Calculated properties

Within r2SCAN with independent particles and HSE06's gap, chalcopyrite BeSnAs2 (gap: HSE06, wavelength: 589, thickness: 500) is found to have a spread of the absorption onset energy E_onset between polarisations of 0.12 eV, a linear absorption coefficient at a wavelength of 589 nm of 2.18 per μm, a theoretical maximum solar cell efficiency for a film 500 nm thick of 13.3 % and an ε∞ (IPA) of 10.80.